Computed values

transition-state theory on HSE06-D3(BJ)//r2SCAN+rVV10 gives the reaction SiH2Cl2(g) → SiHCl2* + H* (dissociative adsorption) at two bonded surface atoms (bare Ge and bare Ge) on otherwise hydrogen-terminated Si(110) surface (surface supercell of 1.25 nm²) (remark: r2SCAN+rVV10 missed its lab check on barriers) a log10 of the number of barrier crossings per second per free site from the gas at 1 Torr, 400 °C of -0.5, a log10 of the number of barrier crossings per second per free site from the gas at 1 Torr, 600 °C of -0.1, a log10 of the number of barrier crossings per second per free site from the gas at 1 Torr, 800 °C of 0.2, a log10 of the number of barrier crossings per second per free site from the gas at 1 Torr, 1000 °C of 0.4, a log10 k_ads→TS (k in s⁻¹) at 400 °C of 6.5 and a log10 k_ads→TS (k in s⁻¹) at 600 °C of 7.7.

r2SCAN + spin-orbit coupling + Boltzmann transport with a constant mean free path gives Sc5Ge3 (P63/mcm) (r2SCAN lattice parameters and atomic positions) (remark: not checked against measurements) a relative resistivity change in a transverse magnetic field (orbital effect, averaged over three axes, B times mean free path of 100 T nm) of 1.9 %, a relative resistivity change in a transverse magnetic field (orbital effect, averaged over three axes, B times mean free path of 1000 T nm) of 46 %, an orbital contribution to the longitudinal magnetoresistance at Bλ = 100 T nm, averaged over x, y and z of 0.72 % and an orbital contribution to the longitudinal magnetoresistance at Bλ = 1000 T nm, averaged over x, y and z of 14 %.

HSE06 ΔSCF on r2SCAN+rVV10 geometries gives a Ta atom (in C6H19N3OTa; bonded to 3 N and O, and to O of the surface) of the adsorbed product of the step O-Ta(NMe2)4* + H2O → O-Ta(NMe2)3(OH)* + HNMe2 (earlier: Ta(NMe2)5 binds at O-H and loses NMe2 as HNMe2) on α-cristobalite SiO2(101) slab with single (Q3) silanols at a coverage of 4.9 nm⁻² (adsorption density 0.61 nm⁻²) (remark: not checked against measurements; the product may have lower forms; less sure for a transition metal in a compound) a core-level Ta 4f7/2 binding-energy shift (relative to Ta bonded to 5 N in gaseous Ta(NMe2)5) of 1.38 eV.

r2SCAN-D4//ωB97X-D3(BJ) predicts that the gas-phase dissociation MgHEt → MgEt + H (remark: not checked against measurements) has a D_0 of 2.79 eV.

r2SCAN-D4//PBE0-D3(BJ) gives the gas-phase reaction CO2 → CO + O (remark: not checked against measurements) a ΔH_298K of reaction of 570.4 kJ/mol.

CCSD(T)//PBE0-D3(BJ) predicts that the gas-phase reaction Hf(vinyl)4 → Hf(vinyl)3 + vinyl (remark: not checked against measurements) has a reaction enthalpy for bond cleavage at 298 K of 347.8 kJ/mol.

r2SCAN on HSE06 geometries gives interstitial Ni in monoclinic HfO2 (P21/c) (charge -1, spin 1/2, about C1 symmetry, nucleus: O with 1 Ni at 1.99 Å and 3 Hf at 2.12 to 2.16 Å, 1.99 Å from the atom with the most spin) (remark: this charge is never the stable one) a ¹⁷O C_Q of -1.88 MHz and an atomic spin population (Voronoi partitioning) of 0.003 electrons.

HSE06 on r2SCAN geometries gives an In atom (bonded to 6 O; 3.83 Å from the defect) at an O vacancy holding two H (charge 0; as two H on metals; the missing O was bonded to 2 Ga and 1 Zn; nearest metals Ga at 1.9 Å, Zn at 2.1 Å, Ga at 2.2 Å, In at 3.4 Å and Ga at 3.7 Å) in low-density amorphous InGaZnO4 (5.24 g/cm³) (remark: such values missed their lab check, which had only other elements; a learned potential made the glass; the sign means little, as η is near 1) a QCC C_Q for In-115 of 204 MHz.

ωB97X-D3(BJ) gives gaseous MoCl2(NCMe) (name: (acetonitrile)dichloromolybdenum) a ZPE of 1.360 eV.

rev-vdW-DF2 on r2SCAN+rVV10 geometries gives the reaction Si-O + HCl → Si-Cl + H-O of one molecule with one Si-O bond in SiO2 (amorphous, Si:OH = 6:1, model formula Si36O75H6) (one bond selected for low E_TS, r = 1.64 Å, CN(attacked Si) = 4 O, CN(leaving O) = 2 Si, θ(Si–O–Si) = 125°) (remark: not checked against measurements; the glass is a bond-switching model) an energy of the unreacted molecule adjacent to the bond vs. the isolated molecule and guest-free glass of -0.47 eV.

r2SCAN+rVV10 gives the reaction Si-H* + Hf(NEt2)4 → Si-Hf(NEt2)3* + HNEt2 (ligand exchange on a hydrogen-ended surface) on Si(100)-(2×1), with one H on each dimer atom (1.18 nm² cell) a r(Hf-Si), bond formed, in the product geometry of 2.78 Å.

BEEF-vdW on rescaled rev-vdW-DF2 geometries predicts that subsurface interstitial F under the Si-terminated C54-TiSi2(111) surface (axes a < b < c, 1.5 F atoms/nm², most stable site 2.15 to 4.3 Å deep) (remark: the same calculation in rev-vdW-DF2 missed its lab check on pure metals; the clean surface is partly reconstructed; a host atom moved far off its site) has an absorption energy E_abs of F referenced to HF(g) − 1/2 H2(g) (negative when exothermic) of 2.06 eV and an energy relative to adsorbed F of 3.25 eV.

ωB97M-V/SMD//B3LYP-D4 with 12 explicit outer waters predicts that the solution-phase equilibrium C2H3N + [Cu(H2O)6]²⁺ ⇌ [Cu(C2H3N)(H2O)4]²⁺ + 2 H2O (solvent: water) (ligand, in any protonation state: acetonitrile) (remark: this method missed its lab check; the method's mean absolute error on like measurements is 1.8 log units) has a log10 of the complex formation constant at 25 °C of 2.0 and a standard Gibbs free energy change for the reaction at 25 °C of -11.7 kJ/mol.

CCSD(T)//ωB97X-D3(BJ) predicts that the gas-phase DEA pathway from ZrCl(NH2)3 to the fragment anion NH2⁻ and its neutral counterpart ZrCl(NH2)2 (remark: not checked against measurements) has a 0 K thermochemical limit for the reaction of 3.55 eV.

r2SCAN+rVV10 predicts that a single Mo adatom on the Co(0001) surface whose outermost layer is one-quarter Sn (remark: not checked against measurements; the adatom is metastable, as it's lower once it enters or rearranges the surface; the added element's arrangement is assumed) has a minimum activation energy for surface diffusion by hopping of 0.903 eV.

scalar-relativistic CCSD(T) gives a neutral Ne atom interacting with a neutral Mg atom in vacuum (lowest potential curve found, separated-atom asymptote set to zero) (remark: not checked against measurements) an interaction energy at a separation of 0.8 Å of 90.65 eV, an interaction energy at a separation of 0.9 Å of 54.60 eV, an interaction energy at a separation of 1 Å of 32.78 eV, an interaction energy at a separation of 1.1 Å of 19.87 eV, an interaction energy at a separation of 1.2 Å of 12.23 eV and an interaction energy at a separation of 1.3 Å of 7.694 eV.

HSE06+rVV10 on r2SCAN+rVV10 geometries gives one Mo atom on free-standing graphene with a 555-777 divacancy (remark: the same calculation in r2SCAN+rVV10 missed its lab check) an E_sheet + E_free atom − E_sheet+atom at the most stable site of 2.26 eV and a ΔE at the most stable site, relative to an adatom on the defect-free sheet of -1.99 eV.

r2SCAN+rVV10 gives wz-GaN with a cation-site La concentration of 16.7% ((0001) thin film under -3% biaxial strain, one quasirandom Ga40La8N48 supercell) a volume/cation of 24.37 Å³, a lattice parameter ratio c/a of 1.696, an internal parameter u averaged over the cell of 0.3705 and a σ_in-plane, mean (+ tensile, − compressive) of -10.2 GPa.

LAK on r2SCAN geometries gives an O atom (bonded to 1 Ga and 3 Zn; 3.00 Å from the defect) at interstitial H (charge +1; as a hydroxyl; nearest metals Zn at 2.3 Å, Zn at 2.4 Å, Zn at 2.5 Å, Zn at 2.8 Å and Zn at 3.2 Å) in amorphous Ga-Zn-O with Ga:Zn = 1:1 (remark: such values missed their lab check; a learned potential made the glass) an electric quadrupole coupling constant C_Q of the O-17 nucleus of 3.29 MHz.

PBEsol ΔSCF on r2SCAN+rVV10 geometries predicts that a surface Mo atom (bonded to 10 Mo, and to W and Cl of the adsorbate; level with the adsorbate-free surface's top heavy atom; one of 2 alike) beside the adsorbed product of the step WCl5 → WCl4* + Cl* on clean Mo(110) surface (adsorption density 0.89 nm⁻²) (remark: its lab check passed, but had no case like this; the product may have lower forms) has a Mo 3d5/2 core-level binding energy (CLBE, Fermi-level reference, aligned to one measured peak) of 227.67 eV and a Mo 3d5/2 core-level shift with respect to the substrate line of -0.23 eV.

ωB97X-D3(BJ) gives gaseous PtF3⁻ (singlet, anion of: platinum trifluoride) a harmonic vibrational frequency of mode 1 of 6 (ascending order) of 97 cm^-1, a harmonic vibrational frequency of mode 2 of 6 (ascending order) of 194 cm^-1, a harmonic vibrational frequency of mode 3 of 6 (ascending order) of 202 cm^-1, a harmonic vibrational frequency of mode 4 of 6 (ascending order) of 527 cm^-1, a harmonic vibrational frequency of mode 5 of 6 (ascending order) of 541 cm^-1 and a harmonic vibrational frequency of mode 6 of 6 (ascending order) of 579 cm^-1.

harmonic transition-state theory on r2SCAN+rVV10//rev-vdW-DF2 gives the reaction Al(CH3)(Cp)* → Al(CH3)* + (Cp)* on Al/Ir-terminated IrAl(110) (remark: the same calculation in rev-vdW-DF2 missed its lab check on barriers) a log10(k_f/s⁻¹) at 200 °C of 7.8, a log10(k_f/s⁻¹) at 300 °C of 8.8, a log10(k_f/s⁻¹) at 400 °C of 9.5 and a log10 of the backward rate constant in site⁻¹ s⁻¹ at 300 °C and unit coverages of 9.6.

transition-state theory on r2SCAN+rVV10 predicts that (cyclopentadienyl)tris(dimethylamido)hafnium adsorbed on a full inhibitor layer of octylphosphonic acid (bound by OctPO3H2 → PC8H18O3* + ½ H2; 5.4 per nm²), less one molecule per cell, on clean W(110) surface (supercell area of 1.48 nm²) (remark: not checked against measurements; the reference layer relaxed to a lower form; with estimated vibrations) has a log10(k_des/s⁻¹) for molecular desorption at 150 °C of 12.3.

r²SCAN predicts that an O atom (bonded to 2 Ga and 1 Zn; 3.10 Å from the defect) at an O vacancy holding one H (charge +1; as H on metal; the missing O was bonded to 3 Ga; nearest metals Ga at 1.7 Å, Ga at 2.0 Å, Ga at 2.2 Å, Ga at 3.5 Å and Ga at 3.5 Å) in a-InGaZnO (In:Ga:Zn = 1:3:2) (remark: not checked against measurements; a learned potential made the glass; without the cell's charged background, about 0.2 eV higher per unit of positive charge; with the core hole its sign may differ) has an initial-state O 1s core-level shift (CLS) from the mean O binding energy in the defect-free film of 0.34 eV and an initial-state oxygen 1s core-electron binding energy minus that of the same atom without the defect of 0.08 eV.